Computed values

MnCuAl4 (I422), neutral Mn-on-Al antisite, 24-atom cell by PBE → density of states within about 0.4 eV of the Fermi energy 0.476 states/eV per atom, spin polarization P close to the Fermi level 18.55 %, net magnetic moment of the simulation cell (spin only) 7.192 μ_B, largest local spin magnetic moment μ_spin 3.481 μ_B
pyrolusite (manganese dioxide) by PBEsol (remark: not the ground state; doubtful) → density of states within about 0.2 eV of the Fermi energy 0.213 states/eV per atom, spin polarization P close to the Fermi level 75.55 %
HfZr4N5 (R-3m) by PBE → cell length a 3.237 Å, unit-cell edge length c 39.81 Å
Bi2Sb2STe5 (Cm) by PET-MAD-S 1.6 (machine-learned potential) → atomic volume 33.9 Å^3/atom
beta-silicon nitride, (0001)-oriented surface, 4.4-Å-thick slab by PBEsol+D3(BJ) → computed Eg 1.29 eV; vs measured: bulk Si3N4 (amorphous): band gap 5.0 eV (298 K)
AlW2 (Fmmm) by PBE → computed Eg 0.00 eV
GeSb2SeTe3 (R3m) by rev-vdW-DF2 → atomic volume 29.8 Å^3/atom
Ga2S2Se (Imm2), (100)-oriented surface, 3.7-Å-thick slab by PBE → conduction band minimum below the vacuum level 3.62 eV
In2PSb (R3m), Cd dopant on an In site (Cd_In) (next to 1 P and 3 Sb), doped with 25% cadmium by PBE → density of states within about 0.4 eV of the Fermi energy 0.234 states/eV per atom
GaAl5N4As2 (P3m1), Si substituting for N (site 1 of 4), 1 in 16 by MACE-MPA-0 (machine-learned potential) → substitutional energy 5.34 eV
zincblende zinc telluride by PET-MAD-S 1.6 (machine-learned potential) → heat of formation -0.60 eV atom⁻¹; vs measured: formation enthalpy -28.1 kcal/mol (298 K)
AlIn5N6 (P31m) by MACE-MPA-0 (machine-learned potential) → arithmetic mean of the Voigt and Reuss shear moduli 58.66 GPa, polycrystalline Young's modulus (Hill) 151.9 GPa, ΔE_mix vs. P63mc InN and P63mc AlN 16.32 meV per atom, VRH Poisson's ratio 0.295, Vickers hardness (empirical model) 8.857 GPa, longitudinal wave speed cL in a polycrystal 5.657 km/s
Ga2AlP3 (P3m1), neutral P antisite on the Al site (P_Al) (site 2 of 2), pure-element reservoirs, 36-atom supercell by PBE (remark: doubtful: it includes the strain energy of another functional's geometry) → E_f 2.97 eV
InAlPSb (P3m1), Zn substituting for Al, 1 in 9 by PBEsol → cell length a 4.227 Å, unit-cell edge length c 6.997 Å, average bond length at the dopant site (4 nearest neighbors) 2.530 Å, lattice volume change on a per-atom basis -0.536 %
HfCoNiSi2 (I-4m2), (100) surface, 7.4 Å film by PBEsol → nearest-neighbor distance averaged over all atoms 2.298 Å, slab thickness between the outermost nuclei 5.948 Å, minimum interatomic distance 2.179 Å
Ti4VCrC4 (C2/m), neutral Cr antisite on the Ti site (Cr_Ti) (site 1 of 2), pure-element reservoirs, 30-atom supercell by LDA → E_f 1.07 eV
indium, (001) slab, ~12 Å thick by PBEsol (remark: doubtful) → density of states within about 0.2 eV of the Fermi energy 0.479 states/eV per atom
MgHg4S5 (I-4m2), (100)-oriented surface, 4.1-Å-thick slab by PBE+D3 → computed Eg 1.78 eV
InAlNSb (R3m), (11-20) surface, 7.9 Å film by PET-MAD-S 1.6 (machine-learned potential) → specific surface energy 0.32 J m-2
ε-gallium(II) telluride, two-dimensional structure, N = 2 layers by r2SCAN+rVV10 (remark: doubtful) → ionisation energy 5.04 eV; vs measured: GaTe (C2/m): ionisation energy 4.95 eV
Pb4TeS3 (Pm-3m) by r2SCAN → highest Gamma-point phonon wavenumber of the calculated cell 111.9 1/cm
Al7Mo (Pm-3), neutral C interstitial (C_i), simulation box of 32 atoms by optB86b-vdW → density of states within about 0.4 eV of the Fermi energy 0.256 states/eV per atom
δ′-dititanium nitride, neutral O interstitial (O_i), 30-atom supercell, Ti-rich conditions by PBE (remark: doubtful: it includes the strain energy of another functional's geometry) → E_f -4.56 eV
MnNiAs (F-43m) by PBEsol (remark: doubtful: it includes the strain energy of another functional's geometry) → heat of formation -0.20 eV atom⁻¹
Cu12AlZnBi2 (P-6m2) by vdW-DF-cx → density of states within about 0.4 eV of the Fermi energy 0.306 states/eV per atom
LaAuGe (P63mc), neutral Ge monovacancy (V_Ge), pure-element reservoirs, 24-atom supercell by PBEsol (remark: doubtful: it includes the strain energy of another functional's geometry) → E_f 2.59 eV
Zn4TeSe2O (P-42m) by RPBE (remark: doubtful: it includes the strain energy of another functional's geometry) → heat of formation -0.64 eV atom⁻¹
D03 trimanganese silicide, (110)-oriented surface, 6.0-Å-thick slab by revPBE (remark: doubtful) → electron work function 4.31 eV
NbMoC2 (P-3m1), neutral C self-interstitial (C_i), pure-element reservoirs, 36-atom supercell by r2SCAN+rVV10 (remark: doubtful: it includes the strain energy of another functional's geometry) → E_f 1.94 eV
divanadium carbide (P-3m1), (10-10)-oriented surface, 9.9-Å-thick slab by PBEsol → specific surface energy 3.62 J m-2
W3Mo2Si10 (Fmmm), (010)-oriented surface, 7.8-Å-thick slab by MACE-MPA-0 (machine-learned potential) → specific surface energy 2.31 J m-2
Pd2SnGe (Pmn21) by r2SCAN+rVV10 (remark: doubtful: it includes the strain energy of another functional's geometry) → heat of formation -0.48 eV atom⁻¹